Calculated properties

Crystal & Symmetry & System & Functional & Remark & Isotropic component of the aluminum-27 hyperfine interaction [MHz] & Axial part b of the aluminum-27 hyperfine interaction (A∥ = A$_{iso}$ + 2b) [MHz] \\
\hline
α-Al2O3 & R-3c & interstitial N, charge 0, spin 1/2, about C1 symmetry, nucleus: Al with 5 O at 1.80 to 2.00 Å and 1 N at 2.04 Å, 2.04 Å from the atom with the most spin & HSE & the isotropic part lacks core polarization & 46.9 & 7.10 \\
2H-AlN & - & nitrogen-on-aluminum antisite defect, charge -2, spin 1, about Cs symmetry, nucleus: Al with 4 N at 1.86 to 1.92 Å, 2.89 Å from the atom with the most spin & PBEsol on HSE06 geometries & the isotropic part lacks core polarization & 38.0 & 3.56 \\